Computed values

gaseous Co(C13H14) (C13H14 has SMILES c1c[cH-]c(CCCc2ccc[cH-]2)c1), from the crystal with space group Pc, 2 formula units per primitive cell | r²SCAN on an unrelaxed geometry taken from a crystal | energy of the S = 3/2 state relative to the S = 1/2 state 124 kJ/mol | energy of the S = 5/2 state relative to the S = 1/2 state 556 kJ/mol
gaseous Mo(C5Me5)(NtBu)Cl2, from the crystal with space group P212121, 4 formula units per primitive cell | r²SCAN on an unrelaxed geometry taken from a crystal | energy of the S = 3/2 state relative to the S = 1/2 state 320 kJ/mol
gaseous Cu(C8H14NO)2 (C8H14NO has SMILES CC([O-])=CC(C)=NC(C)C), from the crystal with space group C2/c, 2 formula units per primitive cell | r²SCAN on an unrelaxed geometry taken from a crystal | energy of the S = 3/2 state relative to the S = 1/2 state 265 kJ/mol
gaseous Cu(C5H2F7N2)2 (C5H2F7N2 has SMILES N=C(C(F)=C([NH-])C(F)(F)F)C(F)(F)F), from the crystal with space group P-1, 4 formula units per primitive cell | r²SCAN on an unrelaxed geometry taken from a crystal | energy of the S = 3/2 state relative to the S = 1/2 state 187 kJ/mol
gaseous Cu(C7H10F6NO2)2 (C7H10F6NO2 has SMILES COCCNCC([O-])(C(F)(F)F)C(F)(F)F), from the crystal with space group P-1, 3 formula units per primitive cell | r²SCAN on an unrelaxed geometry taken from a crystal | energy of the S = 3/2 state relative to the S = 1/2 state 490 kJ/mol
gaseous Ti(C13H28N3)(C5H5)2 (C13H28N3 has SMILES CC(C)N=C([N-]C(C)C)N(C(C)C)C(C)C), from the crystal with space group P21/c, 4 formula units per primitive cell | r²SCAN on an unrelaxed geometry taken from a crystal | energy of the S = 3/2 state relative to the S = 1/2 state 317 kJ/mol
gaseous Hf(C5H5)3, from the crystal with space group P63/m, 2 formula units per primitive cell | r²SCAN on an unrelaxed geometry taken from a crystal | energy of the S = 3/2 state relative to the S = 1/2 state 367 kJ/mol